Compound & Space group & Theory & Enthalpy of mixing ΔH$_{mix}$ from the I-4 end members BeCd$_{4}$S$_{5}$ and BeHg$_{4}$S$_{5}$ [meV atom⁻¹] \\
\hline
BeCd$_{2}$Hg$_{2}$S$_{5}$ & P1, triclinic & HSE06 & -0.234 \\